freestanding polar orthorhombic (Pmn2_1) HfO₂ (010) slab with 4 cation layers, indexing cell: 3.4 × 5.1 × 3.8 Å, adsorbates: none; r²SCAN+rVV10 (remark: not checked against measurements); effective coordination number in cation layer 1 from the surface, averaged over both faces: 5.1; effective coordination number in cation layer 2 from the surface, averaged over both faces: 6.1
a free-standing (110) film of 6 cation layers cut from tetragonal (P42/nmc) ZrO2, indexed on a 3.6 × 3.6 × 5.2 Å cell, with 1 × (O replaced by NH) on each face per 26 Å² cell; r²SCAN+rVV10 (remark: not checked against measurements; it may have no barrier to the lower form; only metastable); effective coordination number in cation layer 1 from the surface, averaged over both faces: 5.1; effective coordination number in cation layer 2 from the surface, averaged over both faces: 6.5; effective coordination number in cation layer 3 from the surface, averaged over both faces: 6.5
vacuum-separated Hf₀.₅Zr₀.₅O₂ (010) slab containing 8 cation layers and constructed from the monoclinic structure (space group P21/c), bare, with alternating planes of hafnium and zirconium; r²SCAN+rVV10 (remark: not checked against measurements); effective co-ordination number of cation layer 1, counting inwards from the face whose vacuum level is higher: 5.2; effective co-ordination number of cation layer 2, counting inwards from the face whose vacuum level is higher: 6.5; effective co-ordination number of cation layer 3, counting inwards from the face whose vacuum level is higher: 6.6; effective co-ordination number of cation layer 4, counting inwards from the face whose vacuum level is higher: 6.7; effective co-ordination number of cation layer 5, counting inwards from the face whose vacuum level is higher: 6.7; effective co-ordination number of cation layer 6, counting inwards from the face whose vacuum level is higher: 6.6